First-principles data

Task: estimate the DFT-PBEsol result for BaSr₅O₆ in C2/m (remark: without LO-TO splitting).
Answer: highest zone-center phonon 423 cm-1